## elementary step Rh(CH2CHCH2)(CO)2* + * → Rh(CO)2* + CH2CHCH2* on Rh(100)
harmonic transition-state theory on rev-vdW-DF2 results
remark: this method missed its lab check on barriers; it probably has a faster way to split
log10 of the forward rate constant in s⁻¹ (200 °C): 11.5
log10 of the forward rate constant in s⁻¹ (300 °C): 11.9
log10 of the forward rate constant in s⁻¹ (400 °C): 12.2
log10 of the backward rate constant in s⁻¹ (300 °C, per site at unit coverages): 7.8
log10 of the reaction probability per collision from the gas (300 °C): 0.0

## reaction AlH3(N(CH3)3)* → AlH3* + N(CH3)3* on Ru(0001) precovered with 3.1 Me-amd per nm², 1.59 nm² cell, Me-amd: N,N'-dimethylacetamidinate
harmonic transition-state theory on optB88-vdW//rev-vdW-DF2 results
remark: the same calculation in rev-vdW-DF2 missed its lab check on clean surfaces' barriers; the barrier may be too high, as the path starts above the reactants' lowest state; may be too fast, as any rise to the separated fragments isn't counted
log10 of the forward rate constant in s⁻¹ (200 °C): 6.5
log10 of the forward rate constant in s⁻¹ (300 °C): 7.7
log10 of the forward rate constant in s⁻¹ (400 °C): 8.6
log10 of the reaction probability per collision from the gas (300 °C, if the layer doesn't block it): 0.0

## dissociation of adsorbed CH3CH(CH3)OH into adsorbed CH3CH(CH3)O and H on PF3-precovered Ir(111) (2.9 PF3 per nm²), supercell area of 1.03 nm²
harmonic transition-state theory on r2SCAN+rVV10//rev-vdW-DF2 results
remark: the same calculation in rev-vdW-DF2 missed its lab check on clean surfaces' barriers; may be too fast, as any rise to the separated fragments isn't counted
log10 of the forward rate constant in s⁻¹ (200 °C): 6.0
log10 of the forward rate constant in s⁻¹ (300 °C): 7.1
log10 of the forward rate constant in s⁻¹ (400 °C): 7.9